Simulation summary

With HSE06, we obtain for TaNO (I41md) (remark: doubtful: it includes the strain energy of another functional's geometry) an energy relative to the P21/c structure of 65.34 meV/atom. With AM05, we obtain for orthorhombic Sr$_{2}$GeO$_{4}$ (Ama2, #40) (remark: doubtful: it includes the strain energy of another functional's geometry) an energy relative to the P21/c structure of 45.43 meV/atom.